Q: What does r²SCAN give for the (11-20) facet of rhombohedral Li<sub>4</sub>Sn<sub>3</sub>O<sub>8</sub> (space group R-3m, no. 166) (remark: may be polar)?
A: The specific surface energy is 1.79 J m⁻².

Task: estimate the r²SCAN result for the (10-10) facet of wurtzite BP (space group P6<sub>3</sub>mc, no. 186).
Answer: specific surface energy 1.59 J m⁻²

Q: What does r²SCAN give for the (110) facet of monoclinic Pd<sub>5</sub>Ge (space group C2/m, no. 12)?
A: The specific surface energy is 1.42 J m⁻².

Q: What does r²SCAN+rVV10 give for the (211) facet of cubic Ti<sub>3</sub>Zn<sub>2</sub>O (space group P4<sub>1</sub>32, no. 213)?
A: The specific surface energy is 2.24 J m⁻².

Task: estimate the r²SCAN+rVV10 result for the (011) facet of orthorhombic La<sub>2</sub>In<sub>3</sub>Bi<sub>3</sub> (space group Pmmm, no. 47).
Answer: specific surface energy 0.76 J m⁻²

Q: What does r²SCAN give for the (10-1) facet of monoclinic Th<sub>4</sub>B<sub>2</sub>C<sub>4</sub>O (space group C2/m, no. 12)?
A: The specific surface energy is 1.50 J m⁻².

Q: What does r²SCAN give for the (015) facet of orthorhombic Ni<sub>2</sub>Rh (space group Immm, no. 71)?
A: The specific surface energy is 2.26 J m⁻².

Q: What does r²SCAN+rVV10 give for the (211) facet of tetragonal Ca<sub>2</sub>BiF (space group P4/nmm, no. 129)?
A: The specific surface energy is 0.69 J m⁻².